Simulation summary

PBEsol predicts that IrO2 (iridium oxide) in No. 136 (rutile structure, shear on the (110) plane in the [001] direction, remaining stresses relaxed to zero) (remark: past the first instability in r2SCAN) has a true shear stress at a shear strain of 31.5% of 30.7 GPa, a true shear stress at a shear strain of 33.2% of 30.7 GPa and a true shear stress at a shear strain of 35% of 29.1 GPa. r²SCAN+rVV10 predicts that the reaction Zn* + F* + HBr(g) → ZnBr* + HF(g) at the added Zn atom (originally bonded to 5 F) on ZnF2(110) + 1 ZnF2 unit (surface unit cell of 1.65 nm²) (remark: not checked against measurements) has a reaction energy of ligand uptake of -0.56 eV. r²SCAN-D4/SMD//B3LYP-D4 with 12 explicit outer waters predicts that the reaction of [Hf(OH)2(H2O)6]²⁺ with C2H6O2 in water to give [Hf(C2H5O2)(OH)(H2O)6]²⁺ and H2O (ligand, in any protonation state: ethylene glycol) (remark: not checked against measurements, and ωB97M-V/SMD's mean absolute error on binding constants is 2.5 log units) has a log_10 K (25 °C) of 0.1. HSE06 predicts that palladium on the aluminum site in zincblende aluminum phosphide in No. 216 has a ZPL (e⁻ capture at q = 0) of 1.21 eV, a reorganization energy for electron capture by the q = 0 defect of 0.19 eV, an average phonon energy ⟨ħω⟩ for electron trapping at a defect of charge 0 of 44 meV, a S (Huang–Rhys, lower bound) for e⁻ capture at q = 0 of 4.4, a classical NMP barrier (e⁻ capture, initial charge state 0) of 1.33 eV and a PL peak position for radiative electron capture by the 0 charge state of 1.01 eV.